Simulation summary

formula & space group & case & theory & remark & ballistic electrical conductance for a chemical potential shift of -0.2 eV [G₀] & ballistic electrical conductance for a chemical potential shift of -0.1 eV [G₀] & ballistic electrical conductance for a chemical potential shift of +0.1 eV [G₀] & ballistic electrical conductance for a chemical potential shift of +0.2 eV [G₀] \\
\hline
ScAl & Pm-3m & free-standing 1.26 nm diameter [111] nanowire, 38 atoms per repeat, as Al19Sc19, 300 K, current along the wire & PBEsol on rescaled r2SCAN geometries & not checked against measurements; partly reconstructed from the ideal cut; functionals differ widely on its moments & 3.77 & 4.17 & 4.64 & 2.81 \\
Ta2N & P-3m1 & free-standing 0.58 nm diameter [2-1-10] nanowire, 6 atoms per repeat, as Ta4N2, 300 K, current along the wire & r²SCAN & not checked against measurements; magnetic here, unlike the bulk, perhaps spuriously & 3.97 & 4.00 & 4.05 & 4.95 \\
Mo3Al & Pm-3n & free-standing 0.64 nm diameter [110] nanowire, 15 atoms per repeat, as Al4Mo11, 300 K, current along the wire & r²SCAN & not checked against measurements; another spin state competes & 1.50 & 1.12 & 2.28 & 2.13 \\